Computed values

Calculations on Mn2NiNbO6 [R3] with GGA-PBEsol (remark: not the ground state) yield a formation energy of -1.78 eV per atom.
Calculations on 4H-SiC (initial space group P63mc, form 1) with DFT-LDA (remark: doubtful: it includes the strain energy of another functional's geometry) yield an energy relative to the P-6m2 structure of -2105 meV/atom.
Calculations on PbSnS₃ [R3m] with DFT-LDA yield a bulk modulus of 46 GPa.
Calculations on ordered Sc₀.₅Ga₀.₅N [P4/mmm] with PBE0 (remark: doubtful: it includes the strain energy of another functional's geometry) yield an energy relative to the R-3m order of 59.13 meV/atom.
Calculations on spinel Ni₃O₄ (under biaxial strain of +3% in the (001) plane) with GGA-PBEsol yield a lowest optical phonon at the zone centre (negative if imaginary) of 156.6 cm⁻¹.
With GGA-PBE, we obtain for cubic perovskite CsCaCl₃ (+3% biaxial strain parallel to (110), zero out-of-plane strain) a lowest optical phonon at the zone centre (negative if imaginary) of 26.40 cm⁻¹.
Calculations on TaNb [Cmmm] (+2.25% shear strain between [010] and [001]) with GGA-PBEsol yield a lowest optical phonon at the zone centre (negative if imaginary) of 115.8 cm⁻¹.
Calculations on HfSi₇C₈ [P3m1] with RPBE yield a hole mass (harmonic mean over directions) of 0.829 m_e.
Calculations on ordered In₀.₅Ga₀.₂₅Al₀.₂₅Sb [P4̄m2] with B3PW91 yield a calculated band gap of 1.06 eV.
With GGA-PBEsol, we obtain for rhombohedral BaTiO3 [R3m] (+3% biaxial strain in the (0001) plane) a strain normal to the (0001) plane of -0.768 %.
With GGA-PBEsol, we obtain for ordered Cd₀.₅Zn₀.₅SiO₃ [R3] an electron effective mass of 0.31 electron masses.
Calculations on GaAlP2 [P-4m2] (+0.5% biaxial strain in the (001) plane) with GGA-PBE yield a hole mass (harmonic mean over directions) of 0.277 m_e, an energy relative to the unstrained cell of 0.369 meV/atom and a mean in-plane stress, positive in tension of 0.639 GPa.
With PET-MAD-S 1.6 (machine-learned potential), we obtain for TaNb₂ZrN₄ [R3m] a shear modulus (Hill average) of 99.15 GPa, a Young's modulus (Hill average) of 261.2 GPa, an elastic constant C11 of 357.9 GPa, an elastic constant C12 of 160.3 GPa, an elastic constant C13 of 190.7 GPa and an elastic constant C33 of 346.0 GPa.
With PET-OMAD-S (machine-learned potential), we obtain for Nb₆AlAs [Pm3̄] (remark: without LO-TO splitting) a highest zone-center phonon of 288 cm⁻¹.
Calculations on ScNbPS2 [R3m] (-0.5% biaxial strain in the (0001) plane) with optB88-vdW yield a density of states within about 0.2 eV of the Fermi level of 0.476 states/eV per atom, an energy relative to the unstrained cell of 0.469 meV/atom and a mean in-plane stress, positive in tension of -0.878 GPa.
Calculations on NiSb3 [Im-3] with MACE-MPA-0 (machine-learned potential) yield a volume of 24.8 Å³ per atom.
Calculations on ordered PbHf₀.₅Ti₀.₅O₃ [R3m] with GGA-PBEsol yield an electron effective mass of 1.18 electron masses.
Calculations on TiMoN₂ [P3̄m1] (lattice parameters set to ZrMoN₂ values) with GGA-PBEsol yield a lowest optical phonon at the zone centre (negative if imaginary) of 180.8 cm⁻¹.
With GGA-PBEsol, we obtain for BaB₆ [Pm3̄m] (remark: without LO-TO splitting) a highest zone-center phonon of 1145 cm⁻¹.
With SevenNet-l3i5 (machine-learned potential), we obtain for Co₂Ag₂AlSb [P3m1] a bulk modulus of 90 GPa.
With GGA-PBEsol, we obtain for Sc₂TiBiO₆ [R3] (+2.4% biaxial strain parallel to (112̄0), zero out-of-plane strain) (remark: doubtful) an energy relative to the unstrained cell of 12.83 meV/atom.
Calculations on In2PSb [R3m] (at 2 GPa) with GGA-PBE (remark: doubtful) yield a density of states within about 0.2 eV of the Fermi level of 0.036 states/eV per atom.
With GGA-PBEsol, we obtain for MoSnSi [P3212] (-3% biaxial strain in the (0001) plane) a lattice constant a of 4.758 Å, a lattice constant c of 7.146 Å, a density of 8.631 g/cm³, a mean distance to the nearest neighbour of 2.695 Å, a shortest distance from Mo to its first shell of neighbours of 2.681 Å and a longest distance from Mo to its first shell of neighbours of 2.793 Å.
With PET-OMat-S+D3(BJ) (machine-learned potential), we obtain for Janus SnSSe [P3m1] (-0.8% biaxial strain in the (0001) plane) a volume of 24.0 Å³ per atom.